compound	symmetry	method	result
BaCaAu2Zn2	P-3m1, #164	r²SCAN	shear modulus 12.3 GPa; Young's modulus 34.1 GPa; Poisson ratio 0.39; density 7.89 g/cm³; hydrostatic bulk modulus 46.1 GPa; universal anisotropy index 0.42
PdSn5As4	I4/mmm, #139	r²SCAN	plasma frequency 6.42 eV; rms Fermi velocity 9.62 ×10⁵ m/s; resistivity times mean free path 12.3 ×10⁻¹⁶ Ω m²; lowest plasma frequency 4.99 eV; highest plasma frequency 7.03 eV; resistivity times mean free path along best axis 10.5 ×10⁻¹⁶ Ω m²